{"formula": "missing In atom with H added, near the boundary of amorphous HfO2 on amorphous In3GaZn2O8", "case": "3.2 Å into the amorphous In3GaZn2O8 from interface 1", "xc": "r2SCAN meta-GGA", "remark": "one site in one model; a metastable level in HSE06; the glass itself may hold the carrier; the same calculation in HSE06 missed its lab check", "transition level above valence band of amorphous In3GaZn2O8 (0/-1) [eV]": 0.62, "transition level above valence band of amorphous In3GaZn2O8 (-1/-2) [eV]": 0.29}